Computed values

compound  system  functional  Hirshfeld charge on Mn [e]  net Hirshfeld charge on the C₅H₅ ligand [e]  CO ligand charge (Hirshfeld) [e]  phosphine ligand charge (Hirshfeld) [e]  spin population (Hirshfeld) of the manganese atom  total Hirshfeld spin population of the C5H5 fragment
gaseous MnCp(CO)(PH3)⁻  doublet, anion of: carbonyl(cyclopentadienyl)(phosphine)manganese  ωB97X-D3(BJ)  -0.12  -0.38  -0.41  -0.10  1.22  0.04